Computed values

r²SCAN predicts that the 24 In atoms in low-density non-crystalline InGaZnO$_{4}$ (mass density 5.53 g/cm³) (defect-free, melt-quenched sample 5) (remark: such values missed their lab check, which had only other elements; a learned potential made the glass) has an avg. ¹¹⁵In QCC magnitude (C_Q, all sites) of 202 MHz, an average absolute ¹¹⁵In NQCC (C_Q) across the 12 sites bonded to 5 O atoms of 220 MHz and an average absolute ¹¹⁵In NQCC (C_Q) across the 11 sites bonded to 6 O atoms of 175 MHz.